Computed values

When the DD process e⁻ + W(CO)4(NC5H5) → W(CO)4⁻ + NC5H5⁺ + e⁻ in the gas phase (py: pyridine) is calculated with B2GP-PLYP-D3(BJ)//ωB97X-D3(BJ) (remark: not checked against measurements), the thermochemical threshold energy at 0 K is 9.10 eV.
When the Al-F pair (Al_Hf–F_O) in ferroelectric orthorhombic HfO2 (charge -1, spin 1/2, on the O site with 3 Hf at a mean 2.10 Å, about C1 symmetry, nucleus: Hf with 7 O at 2.05 to 2.23 Å, 3.42 Å from the atom with the most spin) is calculated with r2SCAN on HSE06 geometries (remark: hardly checked against measurements for such a metal; this charge is never the stable one; the electron may be partly the host's own; the orbital term is left out, and may be large; the isotropic part lacks core polarization), the isotropic ¹⁷⁷Hf hyperfine coupling a is 29.3 MHz and the axial ¹⁷⁷Hf hyperfine coupling b (A∥ = a + 2b) is -0.88 MHz.
We ran DFT (r2SCAN) on Re_Ru substitutional defect in amorphous Ru72B28 (mean of the per-site values) (remark: not checked against measurements; a learned potential made the glass; sites were chosen for an easy hop of the host's atom) and found that its binding energy to a neighbouring Ru vacancy (positive if they attract) is -0.07 eV and its barrier to hop into a neighbouring Ru vacancy is 0.95 eV.
We ran RPBE on Si2N2O [Cmc21] (sinoite structure, axes c < b < a, in tension along [100], other stresses relaxed) (remark: the same calculation in r2SCAN missed its lab check; in r2SCAN an instability sets in before the peak) and found that its ideal tensile strength (first peak of the true stress) is 63.7 GPa.
We ran TASK on r2SCAN geometries on heavily C-doped InAlP2 (P-4m2) with 6.25% substitution on the In sublattice (6.8×10²⁰ cm⁻³) (ordered alloy, neutral dopants (periodic supercell), pristine r2SCAN lattice, site symmetry C_s, spin-orbit coupling excluded) (remark: not checked against measurements; another form is close in energy, and other methods may prefer it) and found that its shift of the valence band edge on doping (aligned at the host's cores) is 0.051 eV, its spectral weight kept by the valence band edge is 74 %, its share of the valence band edge on C is 0.4 %, its spin splitting of the valence band edge (minority minus majority) is 0.033 eV, its shift of the conduction band edge on doping (aligned at the host's cores) is 0.068 eV and its spectral weight kept by the conduction band edge is 76 %.
We ran DFT (r2SCAN) on a metal with a share of the trapped electrons at an O vacancy holding one H (charge -1; with two electrons trapped on metals) in a-GaZnO (Ga:Zn = 1:1) (remark: such values missed their lab check; a learned potential made the glass; some sites may ionize in a larger cell; some sites aren't minima in HSE06; some sites include a lasting rearrangement of the glass) and found that its size of the quadrupole coupling C_Q of ⁶⁷Zn (mean over 23 sites where that is Zn) is 28.1 MHz, its size of the quadrupole coupling C_Q of ⁶⁷Zn (lowest of 23 sites where that is Zn) is 14.1 MHz, its size of the quadrupole coupling C_Q of ⁶⁷Zn (highest of 23 sites where that is Zn) is 54.0 MHz, its scatter (1σ) of the size of the quadrupole coupling C_Q of ⁶⁷Zn (over 23 sites where that is Zn) is 10.6 MHz, its size of the quadrupole coupling C_Q of ⁶⁷Zn (mean over the 4 sites where it's bonded to 2 O) is 44.5 MHz and its size of the quadrupole coupling C_Q of ⁶⁷Zn (mean over the 18 sites where it's bonded to 3 O) is 23.8 MHz.
We ran optB88-vdW//rev-vdW-DF2 on the dissociation of adsorbed HCHO into adsorbed HCO and H on Cl-precovered Ir(111) (7.8 Cl atoms per nm²) (surface cell area 1.03 nm²) (remark: not checked against measurements; the layer rearranges into a higher form than its reference, and a lower one may exist; an adsorbed state may be short-lived; the search may have missed a lower arrangement of the layer) and found that its reaction energy (each species adsorbed separately) is -0.27 eV.
We ran BEEF-vdW on rev-vdW-DF2 geometries on an ordered monolayer of the aminosilane C10H17NSi (O-H* + R-SiMe2(NMe2) → O-SiMe2R* + HNMe2, R = phenyl) on α-quartz SiO2(10-10) with 7.6 vicinal silanols per nm² (grafting density 2.55 molecules/nm², 2 per simulation cell) (remark: this kind of calculation missed its lab check; such changes were mostly too negative) and found that its change in work function on coating (the step in the vacuum level, with no band bending) is -1.12 eV.
When the formation of RhH2(PH2)(CO)3 from RhH(CO)3 and PH3 by gas-phase oxidative addition is calculated with transition-state theory with Eckart tunneling on ωB97M-V//ωB97X-D3(BJ) (remark: this method missed its lab check on rates; may be far slower at low pressure), the log10 of the rate constant in cm³ molecule⁻¹ s⁻¹ (100 °C, high-pressure limit) is -14.9, the log10 of the rate constant in cm³ molecule⁻¹ s⁻¹ (200 °C, high-pressure limit) is -14.6, the log10 of the rate constant in cm³ molecule⁻¹ s⁻¹ (300 °C, high-pressure limit) is -14.4 and the log10 of the rate constant in cm³ molecule⁻¹ s⁻¹ (400 °C, high-pressure limit) is -14.2.
We ran DFT (PBEsol) on randomly placed Ta atoms on Cu sites in Cu [No. 225] (concentration of 5.8 per 100 host sites) and found that its density of states at the Fermi level is 0.39 states/(eV atom).
We ran r2SCAN on HSE06 geometries on the B-Mg pair (B_N–Mg_B) in hexagonal BN (at the measured lattice, charge 0, spin 1/2, about C1 symmetry, nucleus: B with 2 N at 1.42 to 1.47 Å and 1 B at 1.61 Å, 1.61 Å from the atom with the most spin, mean of 2 alike) (remark: in a test radical the isotropic part was over 25% off the all-electron value) and found that its isotropic ¹¹B hyperfine coupling a is -23.6 MHz and its axial ¹¹B hyperfine coupling b (A∥ = a + 2b) is 3.43 MHz.
We ran HSE06 on r2SCAN geometries on a Zn atom (bonded to 4 O; 3.90 Å from the defect) at an O vacancy holding two H (charge 0; as two H on metals; the missing O was bonded to 3 In; nearest metals In at 1.9 Å, In at 2.3 Å, In at 2.4 Å, Zn at 3.2 Å and Zn at 3.3 Å) in a-InZnO (In:Zn = 1:1) (remark: such values missed their lab check; a learned potential made the glass; includes a lasting rearrangement of the glass) and found that its quadrupole coupling C_Q of ⁶⁷Zn is 35.5 MHz.
When WOCl4 on Si-terminated tetragonal WSi2(112) with 7.2 preadsorbed H atoms per nm² (surface cell area 1.24 nm²) is calculated with RPBE//rev-vdW-DF2 (remark: the same calculation in rev-vdW-DF2 missed its lab check on clean surfaces; the layer rearranges into a higher form than its reference, and a lower one may exist; an adsorbed state may be short-lived), the change in adsorption energy from the clean surface (positive if weaker) is 0.96 eV.
We ran HISS on an Y-for-In substitution in bixbyite In2O3 (In site, CN = 6 (O), d_avg = 2.19 Å, M = 1 μB (q = +1), 0 μB (q = 0)) (remark: such barriers missed their lab check, and real ones can be far lower) and found that its classical capture barrier from the configuration-coordinate curves (electron capture at charge +1) is 0.40 eV.
When KTaO3 [No. 221] (cubic perovskite-type, shear loading on the (110)[1-10] system, other σ_ij = 0) is calculated with DFT (r2SCAN), the distance between the Ta-O neighbours that the load stretches most (at 0% shear strain) is 1.995 Å.
When La on Zr's site next to N on O's site in monoclinic ZrO2 [P21/c] (charge -1, spin 1/2, on the O site with 4 Zr at a mean 2.21 Å, about C1 symmetry, nucleus: N with 3 Zr at 2.19 to 2.28 Å and 1 La at 2.44 Å, part of the defect and with the most spin) is calculated with hybrid DFT (HSE06) (remark: this charge is never the stable one), the net p spin on the atom (in its PAW sphere) is 0.522 electrons.